| compound | space group | case | functional | remark | result |
|---|---|---|---|---|---|
| rhombohedral copper scandium oxide | - | - | derived from first-order quasi-harmonic phonons in HSE06 (with r2SCAN's k-mesh correction) | - | thermoelastic relaxation strength at room temperature (HSE06) 3.47 parts per thousand |
| monoclinic lanthanum orthotantalate (LaTaO4) | C2/c | - | r²SCAN | - | K0 136 GPa |
| cubic Mg3NiO4 | Pm-3m | - | r2SCAN+U | - | K0 175 GPa |
| cubic PaGe3 | Pm-3m | - | r²SCAN | - | atomic volume 19.2 Å3/atom |
| triclinic Ni5Al6O14 | P-1 | - | Boltzmann equation in the hybrid HSE06 | without scattering by spins | highest-to-lowest directional ratio of lattice thermal conductivity κl at room temperature obtained by solving the BTE with HSE06 1.27; lowest principal lattice thermal conductivity (LTC) at room temperature from an HSE06 phonon BTE calculation 10.59 W m-1 K-1; Tr(κph)/3 at room temperature at the HSE06 level 12.4 W m-1 K-1 |
| RbNaSn2Sb2 | P3m1 | - | HSE06 | - | calculated minimum vertical gap between the valence and conduction bands 0.64 eV |
| trigonal CdTiSnSe4Br2 | P3m1 | (0001) facet | r2SCAN+rVV10 | - | surface energy γ 0.13 J/m² |
| hexagonal lanthanum sesquioxide | P-3m1 | - | r²SCAN | - | magnetic moment 0.00 μB per atom |